Simulation summary

Compound; Space group; Functional; Result
C12H10BrN3O2S; #2; r2SCAN+rVV10; closest C–Br contact distance 1.90 angstrom
K2Ag2HgCl6; C2/m; r2SCAN+rVV10; "closest Hg–Cl contact distance 2.44 angstrom; closest Ag–Cl contact distance 2.59 angstrom; closest K–Cl contact distance 3.05 angstrom"
BiFeLa3; #194; r2SCAN+rVV10; "closest La–Fe contact distance 2.69 angstrom; closest La–Bi contact distance 3.61 angstrom"
BiAg4F8; #166; r2SCAN; "closest Ag–F contact distance 2.18 angstrom; closest Bi–F contact distance 2.29 angstrom"
C24H20N2O10; #1; r2SCAN+rVV10; "closest H–O contact distance 0.97 angstrom; closest H–N contact distance 1.04 angstrom; closest C–H contact distance 1.08 angstrom; closest C–O contact distance 1.22 angstrom; closest C–N contact distance 1.33 angstrom; nearest-neighbour C–C distance 1.37 angstrom"
RuTiGe; #189; r2SCAN; "closest Ru–Ge contact distance 2.44 angstrom; closest Ti–Ge contact distance 2.67 angstrom"
LaAu4Ga2Al; R-3m; r2SCAN; "closest Au–Ga contact distance 2.60 angstrom; closest Au–Al contact distance 2.62 angstrom; closest La–Au contact distance 3.21 angstrom"
RbCrP2O8; #147; r2SCAN+U; "closest P–O contact distance 1.49 angstrom; closest Cr–O contact distance 1.87 angstrom; closest Rb–O contact distance 3.00 angstrom"